Simulation summary

Crystal; Space group; System; Theory; Remark; Result
OH-terminated α-cristobalite SiO2(101) bearing 4.9 single Si–OH groups per square nanometer; -; "Ga atom (in C2H4Ga; bonded to 2 C, and to 2 O of the surface) of the adsorbed product of the step O-GaEt2* → O-Ga(CH2CH2)* + C2H6 (earlier: GaEt3 binds at O-H and loses Et as C2H6), adsorbate coverage of 0.61 per nm²"; r²SCAN on r²SCAN+rVV10 geometries; the product may have lower forms; "Bader charge of Ga (ground state) 1.47 e; Bader charge of Ga (with the core hole, counting its charge) 1.74 e; adsorbate's gain of Bader electrons with the core hole (which overstates the charge transfer) 0.28"
clean GaAs(110) surface; -; "surface Ga atom (bonded to 2 As, and to F of the adsorbate; 0.3 Å below the adsorbate-free surface's top heavy atom) beside reacted NF3 (split into FN (on As and Ga) and 2 × F (on Ga)), adsorbate coverage of 0.74 per nm²"; r²SCAN on r²SCAN+rVV10 geometries; other products may be lower; "Bader charge of Ga (ground state) 1.03 e; Bader charge of Ga (with the core hole, counting its charge) 1.03 e"
single interstitial Ga atom in a-ZrB2; -; largest-void insertion with ionic relaxation, mean of the per-site values; DFT (r2SCAN); a learned potential made the glass; "Bader charge of Ga (at the easiest hop's saddle) -0.17 e; Bader volume of Ga (at the easiest hop's saddle) 15.6 Å³; magnetic moment of Ga (at the easiest hop's saddle) 0 μB; distance from Ga to its nearest atom (at the easiest hop's saddle) 2.03 Å"
clean β-Ga2O3(010) slab; -; "surface Ga atom (bonded to 3 O, and to F of the adsorbate; 0.1 Å above the adsorbate-free surface's top heavy atom) beside reacted MoF6 (split into F4Mo (on Ga and O) and 2 × F (on Ga)), adsorbate coverage of 0.73 per nm²"; r²SCAN on r²SCAN+rVV10 geometries; "the surface is metastable, as it has a lower form; other products may be lower"; "Bader charge of Ga (ground state) 1.91 e; Bader charge of Ga (with the core hole, counting its charge) 2.31 e"
clean GaN(10-10) surface; -; "surface Ga atom (bonded to 3 N, and to C of the adsorbate; 0.1 Å above the adsorbate-free surface's top heavy atom; one of 2 alike) beside intact adsorbed hexafluorobutadiene, adsorbate coverage of 1.01 per nm²"; r²SCAN on r²SCAN+rVV10 geometries; -; "Bader charge of Ga (ground state) 1.46 e; Bader charge of Ga (with the core hole, counting its charge) 1.70 e"
hydroxylated monoclinic HfO2(-111) surface (2.3 terminal OH/nm², 2.3 bridging OH/nm²); -; Ga atom (bonded to 3 Cl, and to O of the surface) of intact adsorbed GaCl3, adsorbate coverage of 0.76 per nm²; r²SCAN on r²SCAN+rVV10 geometries; -; "Bader charge of Ga (ground state) 1.71 e; Bader charge of Ga (with the core hole, counting its charge) 2.02 e; adsorbate's gain of Bader electrons with the core hole (which overstates the charge transfer) 0.23"
cubic RuSi; Pm-3m; Ga diffusion by exchange with a vacancy, replacing silicon, with a silicon-site vacancy as its partner; DFT (r2SCAN); -; "Bader charge of Ga (in the lowest state) 0.66 e; magnetic moment of Ga (in the lowest state) 0 μB; relaxation volume (in the lowest state) -4.5 Å³; shortest Ga-Ru distance (in the lowest state) 2.55 Å; shortest Ga-Si distance (in the lowest state) 2.89 Å"
hexagonal TaN; P-62m; Ga-for-Ta substitution (Ga_Ta), most stable of the symmetry-inequivalent sites; DFT (r2SCAN); -; "Bader charge of Ga 1.10 e; magnetic moment of Ga 0 μB; relaxation volume -0.8 Å³; shortest Ga-N distance 2.00 Å"
cubic HfN; Fm-3m; Ga diffusion by exchange with a vacancy, replacing nitrogen, with a nitrogen-site vacancy as its partner; DFT (r2SCAN); -; "Bader charge of Ga (at the transition state) -1.34 e; magnetic moment of Ga (at the transition state) 0 μB; relaxation volume (at the transition state) 17.9 Å³; shortest Ga-Hf distance (at the transition state) 2.24 Å"
CuAu-I ordered InGaAs2; -; Sn-for-In substitution complexed with a H interstitial (Sn_In–H_i), alternating In and Ga (001) planes (real alloy largely random), charge state 0; DFT (r2SCAN); -; "Bader charge of Ga (mean over 2 atoms 4.4 Å from the defect's centre) 0.68 e; Bader charge of In (mean over 2 atoms 4.4 Å from the defect's centre) 0.70 e; Bader charge of As (one atom 5.5 Å from the defect's centre) -0.70 e"
GaSb-I; -; O-for-Sb substitution (O_Sb), charge +1, atom: Ga with 1 O at 2.02 Å and 3 Sb at 2.67 to 2.75 Å, 2.0 Å from the defect; DFT (r2SCAN); -; "Bader charge of Ga (ground state) 0.66 e; change in the Bader charge of Ga (from the perfect crystal) 0.35 e"
hexagonal ZrB2; P6/mmm; Ga-for-Zr substitution (Ga_Zr); DFT (r2SCAN); -; "Bader charge of Ga 0.94 e; magnetic moment of Ga 0 μB; relaxation volume -2.9 Å³; shortest Ga-B distance 2.55 Å; shortest Ga-Zr distance 3.12 Å"